{"compound": "the transition state in the aqueous cleavage of the Al-N bond of AlCl2(H2O)-NHAl(OH)2(H2O) (a cluster model of AlN) by acid hydrolysis with H3O⁺", "system": "3 further explicit waters, etchant at 1 mol/L, hydrolysis; at this point: Al-N breaks", "method": "ωB97M-V/SMD//B3LYP-D4", "Wiberg index of the scissile Al–N bond to the leaving group": 0.07, "IAO atomic charge at the Al centre [e]": 1.23, "charge of the departing N atom in the intrinsic atomic orbital basis [e]": -1.10}
{"compound": "second activated complex formed as HCl splits the aluminum–nitrogen bond of AlF2(H2O)-NHAl(OH)2(H2O) (a cluster mimicking AlN) in aqueous solution", "system": "3 further explicit waters, etchant at 1 mol/L, its parts already together, a path on which the metal first binds the new group; at this point: Al-N breaks", "method": "ωB97M-V/SMD//B3LYP-D4", "Wiberg index of the scissile Al–N bond to the leaving group": 0.11, "IAO atomic charge at the Al centre [e]": 1.44, "charge of the departing N atom in the intrinsic atomic orbital basis [e]": -1.07}